First-principles data

crystal & space group & method & result \\
\hline
Bi3O2(PO4)2 & P-1 & r²SCAN & states at the Fermi level per eV per atom of its element (Bi 6s) 0.16; states at the Fermi level per eV per atom of its element (Bi 6p) 0.057; states at the Fermi level per eV per atom of its element (P 3p) 0.008; states at the Fermi level per eV per atom of its element (O 2p) 0.31 \\
Li$_{2}$CdUS$_{4}$ & P2/m & r²SCAN & mean Bader charge (Li) 0.91 e; mean Bader charge (Cd) 1.00 e; mean Bader charge (U) 2.11 e; mean Bader charge (S) -1.23 e \\